Simulation summary

| compound | space group | system | functional | remark | energy of substitution [eV] |
|---|---|---|---|---|---|
| In2GaBAs4 | Pm | Te substituting for As (site 7 of 8), 1 in 16 | GGA-PBEsol | doubtful | 0.39 |
| orthorhombic C1 Ge7 Si8 | Pmm2 | gallium incorporated on the silicon sublattice (site 4 of 6), 1/16 substitution | HSE | - | 0.77 |
| rhombohedral Au1 Bi6 Pd3 Sb2 | R$\bar{3}$ | silver incorporated on the gold sublattice, 1/4 substitution | r²SCAN | - | 0.61 |
| tetragonal Ba5 Hf4 S13 | I4/mmm | calcium incorporated on the barium sublattice (site 2 of 3), 1/10 substitution | r²SCAN+rVV10 | - | 1.72 |
| tetragonal C4 Mo1 Nb2 Ti1 | I$\bar{4}$m2 | hafnium incorporated on the molybdenum sublattice, 1/4 substitution | r²SCAN | - | -2.48 |
| Pd3In | Pm-3m | As substituting for In, 1 in 8 | MACE-MPA-0 (machine-learned potential) | - | 0.69 |
| CaCuBi2 | P4/nmm | Sb substituting for Bi (8-fold site), 1 in 16 | optPBE-vdW | doubtful: it includes the strain energy of another functional's geometry | -0.09 |
| Cd5STe4 | Cm | As substituting for Te (site 4 of 4), 1 in 12 | r²SCAN | - | 1.63 |